Computed values

Al2 In1 P3 in I-4m2 was studied in mTASK, where its calculated lowest direct bandgap equals 2.905 eV.
As1 Cd1 Na1 O4 in I-4 (in the unit cell of NaZnAsO4) was studied in r2SCAN0, where its calculated lowest direct bandgap equals 5.615 eV.